RPBE on rescaled rev-vdW-DF2 geometries gives Ni in place of one Si atom 4.4 Å below the Si-terminated tetragonal WSi2(112) surface (remark: the same calculation in rev-vdW-DF2 missed its lab check on pure metals) a ΔE_subst with ferromagnetic Ni(s) as source and Si(s) as sink of 1.39 eV.
BEEF-vdW on rescaled rev-vdW-DF2 geometries gives one zinc atom replacing a host atom in the outermost atomic plane of the stepped (321) face of molybdenum (remark: the same calculation in rev-vdW-DF2 missed its lab check on pure metals) a substitution energy of Zn for Mo relative to bulk Zn and bulk Mo of -0.91 eV and an energy of the impurity at this site relative to the same kind of site 4.0 Å deep (negative means more stable here) of -1.46 eV.
rev-vdW-DF2 gives the NiSi(111) slab with one P atom substituted at the Ni site 0.3 Å below its Ni/Si-terminated surface (axis convention b < a < c, P relaxes away from the substitutional site) (remark: this method missed its lab check on pure metals) an energy to replace one nickel atom with phosphorus, referred to gaseous PH3 less 3/2 H2 and to ferromagnetic solid nickel of 0.13 eV and an energy of the impurity at this site relative to the same kind of site 4.0 Å deep (negative means more stable here) of -2.13 eV.
BEEF-vdW on rescaled rev-vdW-DF2 geometries predicts that Sn in place of one Ir atom in the top plane of the Ir(111) surface (remark: the same calculation in rev-vdW-DF2 missed its lab check on pure metals) has a substitution energy E_sub (Sn from solid α-Sn, Ir to solid Ir) of -1.32 eV and an energy of the impurity at this site relative to the same kind of site 4.4 Å deep (negative means more stable here) of -2.02 eV.
RPBE on rescaled rev-vdW-DF2 geometries predicts that N-doped Ru(10-11) (one substitutional N in the topmost layer) (nitrogen relaxes away from the ideal site) (remark: the same calculation in rev-vdW-DF2 missed its lab check on pure metals) has a substitution energy E_sub with NH3 gas minus 3/2 H2 as the N reservoir and solid Ru as the Ru reservoir of 1.24 eV and an energy of the impurity at this site relative to the same kind of site 4.4 Å deep (negative means more stable here) of -3.05 eV.
r2SCAN+rVV10 on rescaled rev-vdW-DF2 geometries predicts that substitutional N on one Si site 3.0 Å below the Si-terminated NiSi2(111) surface (nitrogen relaxes away from the ideal site) (remark: the same calculation in rev-vdW-DF2 missed its lab check on pure metals) has a substitution energy E_sub with NH3 gas minus 3/2 H2 as the N reservoir and solid Si as the Si reservoir of 3.33 eV and an energy of the impurity at this site relative to the same kind of site 4.6 Å deep (negative means more stable here) of 0.00 eV.
rev-vdW-DF2 gives a single Ni-for-Nb substitution 0.7 Å under the terminating Si plane of NbSi2(10-12) (remark: this method missed its lab check on pure metals) a ΔE_subst with ferromagnetic Ni(s) as source and Nb(s) as sink of 0.79 eV and an energy of the impurity at this site relative to the same kind of site 4.1 Å deep (negative means more stable here) of -1.57 eV.
BEEF-vdW on rescaled rev-vdW-DF2 geometries predicts that substitutional H on one Si site 6.1 Å below the Si-terminated CoSi2(111) surface (H sits at the side of the vacancy, whose formation is included) (remark: the same calculation in rev-vdW-DF2 missed its lab check on pure metals; the thin clean slab is slightly more stable with its upper planes slid) has a substitution energy (H taken from gaseous ½ H2, Si returned to solid Si) of 2.18 eV.
RPBE on rescaled rev-vdW-DF2 geometries gives substitutional Zn at a lattice site 2.2 Å below the stepped Rh(211) surface (remark: the same calculation in rev-vdW-DF2 missed its lab check on pure metals) a substitution energy of Zn for Rh relative to bulk Zn and bulk Rh of -0.70 eV and an energy of the impurity at this site relative to the same kind of site 4.5 Å deep (negative means more stable here) of -0.35 eV.
rev-vdW-DF2 predicts that the S_Al defect 2.4 Å below the Al(111) surface (sulfur relaxes away from the ideal site) (remark: this method missed its lab check on pure metals) has a ΔE for host + H2S(g) → host with S replacing one Al + H2(g) + Al(s) of -0.12 eV and an energy of the impurity at this site relative to the same kind of site 4.7 Å deep (negative means more stable here) of -0.27 eV.
RPBE on rescaled rev-vdW-DF2 geometries gives the TiSi(210) slab with one As atom substituted at the Si site 5.0 Å below its Si/Ti-terminated surface (axes b < c < a) (remark: the same calculation in rev-vdW-DF2 missed its lab check on pure metals) a substitution energy E_sub with AsH3 gas minus 3/2 H2 as the As reservoir and solid Si as the Si reservoir of 0.00 eV.
RPBE on rescaled rev-vdW-DF2 geometries predicts that Ni substituting for one Mo atom at a depth of 1.1 Å in Si-terminated tetragonal MoSi2(112) (remark: the same calculation in rev-vdW-DF2 missed its lab check on pure metals; metastable, as a structure with a displaced host atom lies lower) has a ΔE_subst with ferromagnetic Ni(s) as source and Mo(s) as sink of 1.11 eV and an energy of the impurity at this site relative to the same kind of site 5.0 Å deep (negative means more stable here) of -0.69 eV.
RPBE on r2SCAN geometries gives Re on W's site in amorphous W2N (mean over sites) (remark: not checked against measurements; a learned potential made the glass) a substitution energy relative to bulk Re and bulk W of 0.03 eV.
RPBE on rescaled rev-vdW-DF2 geometries gives the Ta_Nb defect 2.2 Å below the Nb(110) surface (remark: the same calculation in rev-vdW-DF2 missed its lab check on pure metals) a substitution energy of Ta for Nb relative to bulk Ta and bulk Nb of -0.04 eV and an energy of the impurity at this site relative to the same kind of site 4.6 Å deep (negative means more stable here) of -0.02 eV.
BEEF-vdW on rescaled rev-vdW-DF2 geometries gives I in place of one Rh atom 0.2 Å below the Al/Rh-terminated RhAl(110) surface (I relaxes off the site) (remark: the same calculation in rev-vdW-DF2 missed its lab check on pure metals) a ΔE for host + HI(g) → host with I replacing one Rh + ½ H2(g) + Rh(s) of 0.01 eV and an energy of the impurity at this site relative to the same kind of site 4.3 Å deep (negative means more stable here) of -7.05 eV.
RPBE on r2SCAN geometries predicts that Na on Ta's site in amorphous Cu50Ta50 (mean over sites) (remark: not checked against measurements; a learned potential made the glass; only 2 sites gave a value) has a substitution energy relative to bulk Na and bulk Ta of 2.51 eV.
BEEF-vdW on rescaled rev-vdW-DF2 geometries gives the Al3Sc(111) slab with one Zn atom substituted at the Sc site 2.6 Å below its Al/Sc-terminated surface (remark: the same calculation in rev-vdW-DF2 missed its lab check on pure metals) a substitution energy of Zn for Sc relative to bulk Zn and bulk Sc of 2.20 eV and an energy of the impurity at this site relative to the same kind of site 4.9 Å deep (negative means more stable here) of -0.54 eV.
rev-vdW-DF2 predicts that Ru-doped Ta(110) (one substitutional Ru in the topmost layer) (remark: this method missed its lab check on pure metals) has a substitution energy of Ru for Ta relative to bulk Ru and bulk Ta of -0.95 eV and an energy of the impurity at this site relative to the same kind of site 4.6 Å deep (negative means more stable here) of 0.22 eV.
RPBE on rescaled rev-vdW-DF2 geometries gives the Al/Ru-terminated RuAl(110) slab with O substituted for one of its top-layer Ru atoms (oxygen relaxes away from the ideal site) (remark: the same calculation in rev-vdW-DF2 missed its lab check on pure metals; metastable, as the impurity lies lower away from the site) a ΔE for host + H2O(g) → host with O replacing one Ru + H2(g) + Ru(s) of 0.33 eV and an energy of the impurity at this site relative to the same kind of site 4.2 Å deep (negative means more stable here) of -2.52 eV.
rev-vdW-DF2 gives the Sb_W defect 1.5 Å below the W(100) surface (remark: this method missed its lab check on pure metals) a substitution energy E_sub with SbH3 gas minus 3/2 H2 as the Sb reservoir and solid W as the W reservoir of 0.29 eV and an energy of the impurity at this site relative to the same kind of site 4.6 Å deep (negative means more stable here) of -0.78 eV.
PBEsol on r2SCAN geometries gives substitutional Re on the Ti site in amorphous Ti42C17N41 (averaged over the different sites) (remark: not checked against measurements; a learned potential made the glass) a substitution energy relative to bulk Re and bulk Ti of 3.13 eV.
BEEF-vdW on rescaled rev-vdW-DF2 geometries gives substitutional Sb on one Si site 5.3 Å below the Si-terminated ZrSi2(021) surface (axes c < a < b) (remark: the same calculation in rev-vdW-DF2 missed its lab check on pure metals) a substitution energy E_sub with SbH3 gas minus 3/2 H2 as the Sb reservoir and solid Si as the Si reservoir of -0.74 eV.
r2SCAN+rVV10 on rescaled rev-vdW-DF2 geometries predicts that Ag-doped Cu(100) (one substitutional Ag in the topmost layer) (remark: the same calculation in rev-vdW-DF2 missed its lab check on pure metals) has a substitution energy of Ag for Cu relative to bulk Ag and bulk Cu of -0.15 eV and an energy of the impurity at this site relative to the same kind of site 5.4 Å deep (negative means more stable here) of -0.68 eV.
r2SCAN+rVV10 on rescaled rev-vdW-DF2 geometries gives S in place of one Co atom in the top plane of the ferromagnetic Co(0001) surface (remark: the same calculation in rev-vdW-DF2 missed its lab check on pure metals) a formation energy of substitutional S from gaseous H2S, yielding H2 gas and ferromagnetic bulk Co of -1.27 eV and an energy of the impurity at this site relative to the same kind of site 4.0 Å deep (negative means more stable here) of -1.97 eV.